Computed values

At the PBE level, TiIrO₄ [Cmmm, #65] shows a density of states within about 0.4 eV of the Fermi level of 0.361 states/eV per atom.
According to PET-OMat-S (machine-learned potential), AgCuAs₂Te₂ [Pmn2₁, #31] has a bulk modulus of 47 GPa.
According to PW91, the (10-10) surface of Hf2CN [R-3m] (5.5 Å film) has a work function of 3.99 eV.
According to PBE+D3(BJ), a neutral S-site vacancy (V_S) in Ga₄Te₂SeS [P3m1, #156] (32-atom cell) has a mean outward shift of the defect site's first shell of neighbours of 0.434 Å and a largest shift of a host atom of 0.798 Å.
At the vdW-DF-C09 level, a sheet of alpha-SnO [P4/nmm] (1 layer) shows a formation energy of -1.27 eV/atom.
At the PBE+D3(BJ) level, ordered Ta₀.₅Nb₀.₅S₂ [Cm, #8] shows a formation energy of -1.17 eV/atom.
According to PBE, the (010) surface of MoP2 [Cmc21] (5.6 Å film) has a density of states within about 0.2 eV of the Fermi level of 0.573 states/eV per atom.
According to vdW-DF, a (001)-oriented W₂MoSi₆ surface [C222, #21] (13.3 Å film) (remark: doubtful: it includes the strain energy of another functional's geometry) has a surface energy of 1.85 J/m2.
According to optB88-vdW, a neutral C-site vacancy (V_C) (next to 2 C) in GeC₃ [P-4m2, #115] (32-atom cell) (remark: doubtful: the moment doesn't fit the electron count, so bands are partly filled on this k-mesh) has a net spin moment of the cell of 0.772 μB and a largest spin moment on one atom of 0.118 μB.
According to PBEsol, a (100)-oriented Li₂GeO₃ surface [Cmc2₁, #36] (9.6 Å film) has an electron affinity of 2.46 eV.
At the r²SCAN+rVV10 level, a 2D form of ordered Hf₀.₅Zr₀.₅S₂ [P2₁/m, #11] (2 layers) shows a calculated band gap of 1.34 eV.
According to PBEsol, a (10-10)-oriented ordered Hf₀.₅Ti₀.₅C surface [R-3m, #166] (3.7 Å film) has an ionization energy of 3.98 eV.
At the PBE level, a neutral Ga-site vacancy (V_Ga) in cubic GaSb (32-atom cell) (remark: doubtful) shows a net spin moment of the cell of 0.000 μB and a largest spin moment on one atom of 0.000 μB.
At the r2SCAN level, the (010) surface of Hf2Ti2NbN5 [Imm2] (8.8 Å film) shows a work function of 2.46 eV.
According to PBE, TaNbP2 [Pc] (remark: doubtful: it includes the strain energy of another functional's geometry) has a formation energy of -0.99 eV/atom.
At the PBE level, a (001)-oriented alpha-PbF₂ surface [Pnma, #62] (11.5 Å film) shows an electron affinity of 2.21 eV.
According to MACE-MPA-0 (machine-learned potential), S replacing Br (S_Br) in NaCl-type LiBr (1 in 16) has a substitution energy of 2.12 eV.
At the r²SCAN+D3(BJ) level, a 2D form of Hf₄TiSnS₁₂ [P-1, #2] (2 layers) shows a mean distance to the nearest neighbour of 2.501 Å, a height between the outermost atoms of 8.831 Å and a mean spacing of the layers of 5.890 Å.
According to PBE, ordered Ta₀.₅Nb₀.₅ [Pm-3m, #221] has a bulk modulus of 184 GPa.
According to LDA, P replacing Ge (P_Ge) in Si₄Ge₃C [P-43m, #215] (1 in 12) (remark: doubtful: it includes the strain energy of another functional's geometry) has a substitution energy of -0.39 eV.
At the PBEsol level, a (110) film of SrCaPBr (about 9 Å thick (on the ordered crystal's own axes), with Mg for the outermost Ca) shows a mean distance to the nearest neighbour of 2.924 Å, a height between the outermost atoms of 6.134 Å and a distance from a replaced site to the nearest atom of the rest of the film of 2.923 Å.
According to PBEsol, a (0001)-oriented Mo₃TlSe₃ surface [P6₃/m, #176] (6.7 Å film) has a work function of 4.27 eV.
According to PBEsol, a neutral Sb-on-In antisite (next to 1 As, 1 P and 2 Sb) in In4PAs2Sb [Pm] (32-atom cell) (remark: doubtful) has a net spin moment of the cell of 0.332 μB and a largest spin moment on one atom of 0.050 μB.
According to PBE, a neutral N-site vacancy (V_N) (next to 1 Nb and 5 Ti) in Ti₃NbN₄ [P4/mmm, #123] (32-atom cell) has a mean outward shift of the defect site's first shell of neighbours of 0.044 Å and a largest shift of a host atom of 0.070 Å.